Computed values

Crystal	Theory	Remark	Result
Al(N(CH₃)₂)2F adsorbed on the aluminum-terminated (110) face of D0₂₃-type ZrAl₃	rev-vdW-DF2	-	ΔE_ZPE upon adsorption 0.03 eV; q_ads (Bader) -1.27 e; work function change upon adsorption at one adsorbate per 1.47 nm² -0.70 eV; highest harmonic wavenumber of the adsorbate 3031 cm^-1
Ni(CH2CHCH2)2 adsorbed on Ni/Si-terminated NiSi(010) (axes b < a < c)	rev-vdW-DF2	some starts fell apart, so it may be short-lived	ΔE_ZPE upon adsorption 0 eV; q_ads (Bader) -2.01 e; work function change upon adsorption at one adsorbate per 1.16 nm² -0.69 eV; highest harmonic wavenumber of the adsorbate 3086 cm^-1
CH₂NH adsorbate on Al/Cu-terminated θ-phase CuAl₂(101)	rev-vdW-DF2	-	ΔE_ZPE upon adsorption 0.07 eV; q_ads (Bader) -1.35 e; work function change upon adsorption at one adsorbate per 1.41 nm² -0.21 eV; highest harmonic wavenumber of the adsorbate 3335 cm^-1